| formula | space group | system | measured | method | result |
|---|---|---|---|---|---|
| MgHgZnTe3 | P3m1 | - | - | DFT-PBEsol | lattice constant a 4.477 Å; lattice constant c 11.04 Å |
| Al3BAs4 | R3m | - | - | DFT (LDA) | lattice constant a 3.835 Å; lattice constant c 38.13 Å; density 4.014 g/cm³; mean distance to the nearest neighbour 2.298 Å; shortest distance between two atoms 2.061 Å |
| BaPd2P2 | P4/mmm | - | a = 4.256, c = 5.647 Å (CeMg2Si2 type, powder) | DFT-PBE | lattice constant a 4.301 Å; lattice constant c 5.689 Å |
| HfSnO4 | Cmmm | - | - | DFT-PBE | lattice constant a 6.847 Å; lattice constant b 6.897 Å; lattice constant c 3.223 Å |
| TiNi2Al3 | P-3m1 | - | - | DFT-PBE | lattice constant a 2.786 Å; lattice constant c 12.51 Å; density 4.863 g/cm³; mean distance to the nearest neighbour 2.558 Å; shortest distance between two atoms 2.512 Å |
| GaAlN2 | P3m1 | - | - | DFT-PBE | lattice constant a 3.173 Å; lattice constant c 10.28 Å; density 4.624 g/cm³; mean distance to the nearest neighbour 1.925 Å; shortest distance between two atoms 1.908 Å |
| B3As2Sb | P3m1 | Sn substituting for As (site 1 of 2), 1 in 8 | - | DFT (r2SCAN) | lattice constant a 3.521 Å; lattice constant c 8.683 Å; mean distance from the doped site to its 4 nearest neighbours 2.243 Å; change in volume per atom 2.248 % |
| Ni6GaSi | P4/mmm | platinum-on-nickel substitution (next to 4 Ga and 8 Ni), site fraction 1/24 | - | DFT-PBEsol | lattice constant a 3.516 Å; lattice constant c 7.031 Å; mean distance from the doped site to its 12 nearest neighbours 2.562 Å; change in volume per atom 1.706 % |
| GaNb4Se8 | F-43m | Te substituting for Se (3-fold site), 3.12% Te | - | DFT (r2SCAN) | lattice constant a 10.51 Å; mean distance from the doped site to its 3 nearest neighbours 2.729 Å; change in volume per atom 0.624 % |
| Pb3S2Se | P-3m1 | Bi substituting for Se, 1 in 4 | - | DFT (LDA) | lattice constant a 4.183 Å; mean distance from the doped site to its 6 nearest neighbours 3.073 Å |
| tetragonal perovskite PbTiO3 | - | - | a = 3.896 Å (perovskite cell, c/a 1.063) | DFT (r2SCAN) | lattice constant a 3.867 Å; lattice constant c 4.364 Å |
| Ca2WMoO8 | C2 | - | - | DFT-PBE | lattice constant a 7.485 Å; lattice constant b 11.53 Å; lattice constant c 5.292 Å |